[r2SCAN+rVV10] Y(NO3)3 [P2_1/c]: shear modulus = 15 GPa, Young's modulus = 39 GPa
[r2SCAN meta-GGA] CeCo4B4-type YRh4B4: formation energy = -0.6 eV per atom
[r2SCAN meta-GGA] Zr3PdC [Cmcm]: volume = 18 Å³ per atom
[r2SCAN+rVV10] zircon-type HoVO4 (remark: 4f moments left out): magnetic moment = 0.0 μB per atom
[r2SCAN+rVV10] BaZnIn [Pnma]: mean surface energy of the equilibrium shape = 0.65 J/m², share of the equilibrium shape on its main form of face = 54 %, flatness of the equilibrium shape = 1.08, elongation of the equilibrium shape = 1.23, sphericity of the equilibrium shape = 0.90, formation energy of a 5 nm particle = -0.273 eV per atom
[r2SCAN+rVV10] Cu2ScTe3 [C2/m], neutral Te vacancy defect, tellurium chemical potential at its upper limit: formation energy = 1.8 eV
[r2SCAN meta-GGA] Cd2SeO5 [C2/c]: magnetic moment = 0.0 μB per atom
[r2SCAN meta-GGA] Sr16Al24O48Se3I [F-43m]: magnetic moment = 0.0 μB per atom
[r2SCANh] RaMg7Zn24O32 [P1]: magnetic moment = 0.0 μB per atom
[the study of adsorption in HSE06+D4 (starting from r2SCAN's structures)] ZrReSi(10-10) surface [P-62m]: adsorption energy of H by HSE06+D4 = -1.405 eV
[r2SCANh] CuAl3As2Se2 [P-4m2]: computed band gap = 2.0 eV
[r2SCAN meta-GGA] Mg2C [Fm-3m]: formation energy = 0.2 eV per atom
[r2SCAN meta-GGA] K2Sn3O7 [Pnma]: shear modulus = 47 GPa, Young's modulus = 122 GPa
[vdW-DF-cx] Pt3Se4 [R-3m]: density = 10.90 g/cm³, energy above competing phases = 11 meV/atom, states at Fermi level = 0.33 per eV per atom
[r2SCAN meta-GGA] GdCuIn [P-62m]: computed band gap = 0.0 eV
[a hydrogen-like model (on r2SCAN's band mass)] SnWO4 [Pnna], interstitial Al (remark: a hydrogen-like estimate): defect's donor level, below the conduction-band bottom = 0.02 eV